DFT results

At the r²SCAN, averaged at 300 K level, orthorhombic Ta2CaO6 (Pnma) shows a direction-averaged hole mass of 6.48 m0.
At the PBE, averaged at 300 K level, hexagonal CuBa3Li2As3 (P-6m2) shows a direction-averaged hole mass of 0.41 m0.
According to r²SCAN+D4, averaged at 300 K, monoclinic AuLiI4 (P21/c) has a direction-averaged hole mass of 2.01 m0.
At the r²SCAN, averaged at 300 K level, monoclinic Si3P2 (P21/m) shows a direction-averaged hole mass of 0.67 m0.
At the r²SCAN+rVV10, averaged at 300 K level, tetragonal AlCd2AgTe4 (I-42m) shows a direction-averaged hole mass of 0.70 m0.
At the r²SCAN, averaged at 300 K level, tetragonal WCu2Se4 (I-42m) shows a direction-averaged hole mass of 0.89 m0.
At the PBE, averaged at 300 K level, MgCl2 (R-3m) shows a direction-averaged hole mass of 3.936 m0.
According to r²SCAN, averaged at 300 K, brannerite-type ZnV2O6 (C2/m) has a direction-averaged hole mass of 1.51 m0.
At the r²SCAN+rVV10, averaged at 300 K level, trigonal InSeCl (P3m1) shows a direction-averaged hole mass of 1.70 m0.
According to a calculation of effective masses (r²SCAN on HSE06+D3's structure, without spin-orbit coupling), orthorhombic CdNaAs (Pnma) has a direction-averaged hole mass of 0.53 m0, an electron effective mass for density of states calculations of 0.04 m0, a lightest principal electron mass of 0.04 m0, an electron effective mass in the heaviest direction of 0.05 m0, a splitting between the lowest and next conduction bands at the conduction band minimum of 0.45 eV and a density of states effective mass of holes mdh of 0.82 m0.
At the r²SCAN+rVV10, averaged at 300 K level, tetragonal MnLiAs (P4/nmm) shows a direction-averaged hole mass of 0.83 m0.
At the r²SCAN+D4, averaged at 300 K level, monoclinic As5Te7I (Cm) shows a direction-averaged hole mass of 0.49 m0.